First-principles data

Bi2 I1 O4 Yb1 (#123), neutral vacancy on the Bi sublattice (VBi), 32-atom cell, from the pure elements / HSE (remark: doubtful: it includes the strain energy of another functional's geometry) / formation energy: 7.05 eV
Mn1 Mo6 Te6 (#12), neutral Te-on-Mo antisite (TeMo) (site 2 of 3), 26-atom cell, from the pure elements / rVV10 (remark: not the ground state) / formation energy: 2.43 eV
Au1 H1 S1 (#39), neutral vacancy on the Au sublattice (VAu), 48-atom cell, from the pure elements / HSE06+D3(BJ) (remark: doubtful: it includes the strain energy of another functional's geometry) / formation energy: 1.48 eV
Mo7 W1 (#123), neutral vacancy on the W sublattice (VW), 32-atom cell, W-rich / r²SCAN (remark: doubtful) / formation energy: 3.14 eV
Mg2 S3 Se3 Zn4 (#8), neutral vacancy on the Se sublattice (VSe) (next to 1 Mg and 3 Zn), 48-atom cell, from the pure elements / GGA-PBEsol / formation energy: 3.42 eV
Co2 Fe1 Pt1 (#123), neutral Co-on-Fe antisite (CoFe), 32-atom cell, from the pure elements / r²SCAN / formation energy: 0.26 eV
Sb2 Ta1 Ti5 (#115), neutral Ti-on-Ta antisite (TiTa), 32-atom cell, from the pure elements / MACE-MPA-0 (machine-learned potential) / formation energy: -0.22 eV
Ca6 Pt1 Rh1 (#38), neutral Ca self-interstitial (Ca_i), 24-atom cell, from the pure elements / r²SCAN+SOC (remark: doubtful: it includes the strain energy of another functional's geometry) / formation energy: 2.23 eV
Al1 Cu1 Sc1 Zn1 (#216), neutral Sc-on-Cu antisite (ScCu), 32-atom cell, from the pure elements / HSE (remark: doubtful: it includes the strain energy of another functional's geometry) / formation energy: 2.17 eV
Al4 In2 P1 Sb5 (#1), neutral P-on-Al antisite (PAl) (site 1 of 4), 24-atom cell, from the pure elements / vdW-DF-cx (remark: doubtful: it includes the strain energy of another functional's geometry) / formation energy: 1.69 eV
Pd3 Pt1 Se8 (#12), neutral vacancy on the Pd sublattice (VPd) (site 2 of 2), 36-atom cell, from the pure elements / r²SCAN+rVV10 (remark: doubtful: the cell, or its vacuum, may be too small for this result) / formation energy: 2.15 eV
Sc6As5Te (C2/m), neutral Te-on-Sc antisite (site 2 of 2), 36-atom cell, from the pure elements / r²SCAN / formation energy: 5.66 eV
Ca1 O4 Tl2 (#63), neutral vacancy on the Ca sublattice (VCa), 42-atom cell, from the pure elements / MACE-MPA-0 (machine-learned potential) / formation energy: 7.64 eV
Ge1 In2 Sn1 Te4 (#10), neutral Sn-on-Ge antisite (SnGe), 32-atom cell, from the pure elements / HSE (remark: doubtful: it includes the strain energy of another functional's geometry) / formation energy: -0.51 eV
N6 Nb1 Ti4 Zr1 (#10), neutral vacancy on the Ti sublattice (VTi) (site 1 of 2), 24-atom cell, from the pure elements / GGA-PBEsol (remark: doubtful) / formation energy: 3.13 eV
CaMg5La2 (C2/m), neutral La-on-Ca antisite, 32-atom cell, from the pure elements / GGA-PBEsol / formation energy: 0.04 eV
Zr3InN (Cmcm), neutral In vacancy, 30-atom cell, from the pure elements / OFR2 (remark: doubtful: it includes the strain energy of another functional's geometry) / formation energy: 2.96 eV
Ge5 Si1 (#10), neutral Si self-interstitial (Si_i), 72-atom cell, Si-rich / HSE (remark: doubtful: it includes the strain energy of another functional's geometry) / formation energy: 4.42 eV
Ru2CoNi2Al5 (P4mm), neutral Ni vacancy (14-fold site), 40-atom cell, from the pure elements / r²SCAN+rVV10 / formation energy: 1.67 eV
Y3Zn2Al7 (R-3m), neutral Y vacancy (20-fold site), 48-atom cell, from the pure elements / HSE (remark: doubtful: it includes the strain energy of another functional's geometry) / formation energy: 2.58 eV
Hf1 Se6 Sn2 (#164), neutral vacancy on the Se sublattice (VSe) (site 1 of 3), 36-atom cell, from the pure elements / GGA-PBEsol (remark: doubtful: it includes the strain energy of another functional's geometry) / formation energy: 3.93 eV
Ge1 O4 Si1 (#113), neutral vacancy on the O sublattice (VO) (next to 1 Ge and 2 Si), 24-atom cell, from the pure elements / MS2 (remark: doubtful: it includes the strain energy of another functional's geometry) / formation energy: 5.25 eV
Au1 Sb2 Sn3 (#139), neutral vacancy on the Sb sublattice (VSb), 30-atom cell, from the pure elements / HSE (remark: doubtful: it includes the strain energy of another functional's geometry) / formation energy: 0.44 eV
WSe2 (tungsten diselenide) (#187), neutral vacancy on the W sublattice (VW) (site 3 of 3), 36-atom cell, Se-rich / rVV10 / formation energy: 2.74 eV